Q: What does RPBE on r²SCAN+rVV10 geometries give for the short-circuited Pd(110)/Pca2_1-Hf0.5Zr0.5O2(001)/Pd(110) heterostructure (8 cation planes thick, ordered alloy, fcc Pd strained to fit the film, abrupt single-domain model, polarization counted from cubic fluorite, polarized from bottom to top, with one O moved from the film's outermost layer into the electrode at the bottom interface, one per 79 Å², neutral cell) (remark: the same calculation in r2SCAN+rVV10 missed its lab check; an electrode reconstructed; the defect may be spread over several sites; includes a slide or shear of the stack)?
A: The energy cost of moving the O atom from the film into the electrode is 2.15 eV.

Task: estimate the LAK on r²SCAN geometries result for an O atom (bonded to 3 In; to 3 In and 1 Zn without the defect; 2.33 Å from the defect) at an O vacancy (charge +2; the missing O was bonded to 4 In; nearest metals In at 1.7 Å, In at 2.5 Å, In at 2.7 Å, In at 2.7 Å and Zn at 3.5 Å) in amorphous indium-zinc oxide (1:1 In:Zn) (remark: such values missed their lab check; a learned potential made the glass; the structure isn't a minimum in HSE06).
Answer: ¹⁷O quadrupole coupling constant (C_Q) 5.34 MHz

Q: What does LAK on r²SCAN geometries give for an O atom (neighbours Ga at 1.85 Å (which has 4 O), Ga at 1.98 Å (5 O), In at 2.25 Å (5 O); 2.39 Å from the defect) at an O vacancy (charge +2; the missing O was bonded to 2 Ga and 1 Zn; nearest metals Zn at 2.1 Å, Ga at 2.4 Å, Zn at 2.9 Å, Ga at 2.9 Å and In at 3.1 Å) in glassy InGaZnO4 (remark: such values missed their lab check; a learned potential made the glass)?
A: The ¹⁷O quadrupole coupling constant (C_Q) is -3.56 MHz and the quadrupolar asymmetry is 0.69.

Q: What does r²SCAN+rVV10//rev-vdW-DF2 give for CH3CH2I adsorbed on Mo(110) precovered with 3.6 PF3 per nm² (1.12 nm² cell) (remark: the same calculation in rev-vdW-DF2 missed its lab check on clean surfaces)?
A: The adsorption energy, with more negative values meaning stronger binding is -1.81 eV and the change in adsorbate binding energy from the clean surface (positive = weakened, negative = strengthened) is -0.25 eV.

Task: estimate the HSE result for the H_i–Sc_Hf pair in ordered Hf0.5Zr0.5O2 (Pc) (total magnetic moment 0 μB for q = 0 and 1 μB for q = -1) (remark: one charge is never the lowest (negative U)).
Answer: mass-weighted displacement ΔQ between charge states 0 and -1 1.89 amu^½ Å and ΔR_max between charge states 0 and -1 0.35 Å

Task: estimate the optB88-vdW on rev-vdW-DF2 geometries result for an ordered monolayer of the phosphonic acid C8H19O3P (R-PO(OH)2 → RPO3H* + H*, R = octyl, H* on a surface anion) on unpassivated (110) face of rutile-structured SnO2 (packing density 4.66 molecules/nm², 2 per supercell) (remark: this kind of calculation missed its lab check; sensitive to the slab's thickness; such changes were mostly too negative; not every molecule is bonded to the surface; a proton has passed between the heads, so the equation gives their average form).
Answer: ΔΦ (vacuum level shift, no band bending) -1.59 eV

Q: What does HSE give for Cu_La in hexagonal lanthana (P-3m1)?
A: The nearest-neighbour distance dNN of Cu (neighbour: O), charge -2 is 1.85 Å, the copper displacement from the lattice site in the -2 charge state is 1.06 Å, the nearest-neighbour distance dNN of Cu (neighbour: O), charge -4 is 2.20 Å and the copper displacement from the lattice site in the -4 charge state is 1.66 Å.

Task: estimate the DD-PBE0 on HSE06 geometries result for the S_N–C_N pair in cubic boron nitride (charge +1, spin 1/2, about Cs symmetry, nucleus: S with 4 B at 1.79 to 1.81 Å, part of the defect, 2.5 Å from the atom with the most spin) (remark: the isotropic part lacks core polarization).
Answer: isotropic ³³S hyperfine constant 28.6 MHz and b(³³S) [A∥ = a + 2b] 12.7 MHz

Task: estimate the LDA + Kubo-Greenwood on PBEsol geometries result for antisite disorder in Nb3Al (Pm-3n) (long-range order parameter 0.00, where 1 is ordered and 0 random, atoms at rest, averaged over directions) (remark: not checked against measurements).
Answer: residual electrical resistivity 108 μΩ·cm

Q: What does HSE06 on r²SCAN geometries give for an O atom (bonded to 2 Ga and 2 Zn; 3.86 Å from the defect) at interstitial H (charge +1; as a hydroxyl; nearest metals Zn at 2.3 Å, Zn at 2.4 Å, Zn at 2.6 Å, In at 2.8 Å and Zn at 3.0 Å) in a-In–Ga–Zn–O with cation ratio In:Ga:Zn = 5:1:3 (remark: such values missed their lab check; a learned potential made the glass)?
A: The ¹⁷O quadrupole coupling constant (C_Q) is 1.62 MHz.

Task: estimate the r²SCAN+rVV10 result for the reaction Ti(NMe2)4 → Ti(NMe2)3* + NMe2* (dissociative adsorption) on bare Ge(100) showing the p(2×2) buckled-dimer structure (lateral cell area of 1.28 nm²) (remark: this method missed its lab check on barriers; a higher saddle may lie on the way; the saddle covers only a later part of the step; the saddle covers only part of the step).
Answer: activation energy of the reverse reaction 0.45 eV

Q: What does r²SCAN+rVV10 give for H2 on α-cristobalite SiO2 (101) with 4.9 F per square nanometre (associative (non-dissociative) adsorption at 0.61 nm⁻²)?
A: The adsorbate net charge from Bader analysis is 0.01 e and the change in vacuum level on adsorption is -0.01 eV.

Task: estimate the result of a mean-field microkinetic model on r²SCAN+rVV10//rev-vdW-DF2 (worse than guessing on published processes) for Co thermal ALD on Co(0001) with Co(CH2CHCH2)(CO)3 as the precursor and N2O as the co-reactant (doses: 10 Pa for 2 s then 100 Pa for 10 s, with 5 s purges) (remark: this model missed its lab check; the model has no sink for the precursor's carbon, so any that stays limits growth; saturation is unsure, as dense layers rebuild the surface; self-limited growth, with solid C favoured).
Answer: net GPC (Co, 200 °C) 3.9 atoms/nm²

Task: estimate the r²SCAN+rVV10 result for a shorted capacitor of tetragonal (P4mm) PbZr0.5Ti0.5O3 (001) between Co-ended CoAl(001) electrodes (17 cation planes thick, ending in (Zr,Ti)O2, ordered alloy, CsCl-type CoAl strained to fit the film, abrupt single-domain model, planes counted from the interface that the polarization points away from) (remark: not checked against measurements).
Answer: mean cation Bader charge q_Bader in cation plane 1 2.37 e, mean cation Bader charge q_Bader in cation plane 2 1.41 e, mean cation Bader charge q_Bader in cation plane 3 2.46 e, mean cation Bader charge q_Bader in cation plane 4 1.40 e, mean cation Bader charge q_Bader in cation plane 5 2.46 e and mean cation Bader charge q_Bader in cation plane 6 1.40 e

Q: What does HSE06 on r²SCAN geometries give for an In atom (neighbours O at 2.04, 2.15, 2.18, 2.20, 2.24 and 2.36 Å; nearest metal Ga at 2.92 Å; 3.67 Å from the defect) at an O vacancy (charge +1; the missing O was bonded to 3 Ga; nearest metals Ga at 2.1 Å, Ga at 2.5 Å, Ga at 2.6 Å, Zn at 2.7 Å and Ga at 3.5 Å) in amorphous In-Ga-Zn oxide (In:Ga:Zn = 1:3:2) (remark: not checked against measurements; a learned potential made the glass; this method's Ga and In couplings were 30 to 70% too small in two measured radicals; the isotropic part lacks core polarization; this form is never the stable one in HSE06)?
A: The a_iso(¹¹⁵In) is 55.6 MHz, the ¹¹⁵In A-tensor principal value (smallest by absolute value) is 53.3 MHz, the principal value of A(¹¹⁵In) with the second-largest magnitude is 53.5 MHz and the ¹¹⁵In HFCC (largest-magnitude principal component) is 59.9 MHz.

Task: estimate the r²SCAN result for Ba,Mo co-doped antipolar orthorhombic Pbca ZrO2 with 6.25% Ba and 6.25% Mo on the cation sites (fully relaxed, single Zr28Ba2Mo2O64 SQS) (remark: not checked against measurements; the monoclinic phase is strongly distorted).
Answer: energy difference from the monoclinic phase, E − E_monoclinic 33.2 meV per formula unit

Q: What does HSE06 ΔSCF give for an N atom (bonded to 3 Ga at 1.81 to 1.88 Å; 3.0 Å from the defect's centre; 1.0 Å into the GaN from the interface at the N face (000-1) of GaN) at an N vacancy (charge +1; 3.3 Å into the GaN from the interface at the N face (000-1) of GaN) in a stack of Si3N4/GaN (polar faces) (remark: atoms' shifts narrowly missed their lab check; one small model of the interface)?
A: The N 1s core-level shift relative to the mean binding energy inside defect-free GaN is -0.16 eV.

Q: What does transition-state theory on rev-vdW-DF2//r²SCAN+rVV10 give for the ligand transfer F* + BCl3 → Cl* + BFCl2, which hands Cl to the added Al atom (originally bonded to 5 F; already with 1 Cl in place of as many F) on defective α-AlF3(01-12) surface with one AlF3 added as an ad-unit (A = 1.92 nm² per surface cell) (remark: r2SCAN+rVV10 missed its lab check on barriers; a higher saddle may lie on the way; the barrier may be largely the molecule's release from another site; the saddle may be that of another motion)?
A: The log10(rate/s⁻¹) per free site, from the gas at 1 Torr and 150 °C is -4.4, the log10(rate/s⁻¹) per free site, from the gas at 1 Torr and 250 °C is -3.3, the log10(rate/s⁻¹) per free site, from the gas at 1 Torr and 350 °C is -2.4, the log10 k_ads→TS (s⁻¹) at 150 °C, adsorbed state as reactant is -1.2, the log10 k_ads→TS (s⁻¹) at 250 °C, adsorbed state as reactant is 1.7 and the log10 k_ads→TS (s⁻¹) at 350 °C, adsorbed state as reactant is 3.6.

Task: estimate the optB88-vdW//rev-vdW-DF2 result for the reaction Mo(PF3)6* → Mo(PF3)5* + PF3* on Si-terminated tetragonal MoSi2(112) precovered with 1.8 PF3 per nm² (lateral cell area: 1.65 nm²) (remark: the same calculation in rev-vdW-DF2 missed its lab check on clean surfaces' barriers; the layer rearranges into a lower form than its reference; counts from the reactant's rearranged layer).
Answer: forward activation barrier from the adsorbed reactant 1.13 eV

Q: What does ωB97M-V/SMD//B3LYP-D4 with 12 explicit outer waters give for aqueous [Cu(C6H12NO4)(H2O)2]⁺ (octahedral, doublet, ligand bound by 2 alcohol OH, 1 amine N and 1 carboxyl O, protonated at coordinated alcohol O ×2; ligand, in any protonation state: bicinate)?
A: The total IAO charge on the outer water molecules is 0.20 e.

Task: estimate the r²SCAN+rVV10 on rescaled r²SCAN geometries result for C hopping between interstitial positions in tantalum metal (P4_2/mnm) (remark: the same calculation in r2SCAN missed its lab check on diffusivities).
Answer: classical energy barrier to three-dimensional migration (no ZPE) 1.08 eV and activation energy for three-dimensional migration including r2SCAN zero-point energy 1.06 eV

Task: estimate the r²SCAN result for an In atom (bonded to 6 O; 3.85 Å from the defect) at an O vacancy holding one H (charge +1; as H on metal; the missing O was bonded to 1 In, 1 Ga and 1 Zn; nearest metals Ga at 1.9 Å, Zn at 2.2 Å, Zn at 2.7 Å, In at 3.0 Å and Ga at 3.7 Å) in a-In–Ga–Zn–O with cation ratio In:Ga:Zn = 2:1:2 (remark: not checked against measurements; a learned potential made the glass; without the cell's charged background, about 0.2 eV higher per unit of positive charge; with the core hole its sign may differ).
Answer: In 1s BE shift (initial state only) vs. mean In BE of the defect-free film 0.44 eV and In 1s BE shift (initial state only, same atom, defective minus pristine) 0.09 eV

Q: What does r²SCAN+rVV10//rev-vdW-DF2 give for the reaction Hf(N(CH3)2)3(Cp)* → Hf(CH3NCH2)(N(CH3)2)2(Cp)* + H* on Si-terminated HfSi(210) (axes b < c < a) (remark: the same calculation in rev-vdW-DF2 missed its lab check; DFT didn't follow the whole path)?
A: The forward activation barrier from the adsorbed reactant is 0.86 eV and the saddle-point energy with respect to the gaseous reactant is -0.94 eV.

Q: What does r²SCAN on HSE06 geometries give for Rh on Zn's site in wurtzite ZnO (P63mc) (charge 0, spin 3/2, about C3v symmetry, nucleus: O with 3 Zn at 1.96 Å and 1 Rh at 2.12 Å, 2.12 Å from the atom with the most spin, mean of 3 alike) (remark: in a test radical the isotropic part was over 25% off the all-electron value)?
A: The isotropic hyperfine parameter a for ¹⁷O is -23.5 MHz and the axial component of the ¹⁷O hyperfine tensor, (A∥ − A_iso)/2 is -5.00 MHz.